Calculated properties

α-cristobalite SiO2(101) with 4.9 single silanols per nm², band of the Si-O stretch of OH bonded to Si (mixed with the motion of the slab's own bonds; bend of OH bonded to Si; 6 modes per cell) at the reacting site after the step O-SiMe3* + WF6 → O-WF5* + SiMe3F (earlier: SiMe3(NMe2) binds at O-H and loses NMe2 as HNMe2), 1.6 nm² cell | DFT-PBEsol (remark: not checked against measurements; the product may have lower forms; rough, from few k-points) | I_IR per cell (in-plane, x + y): 370 km/mol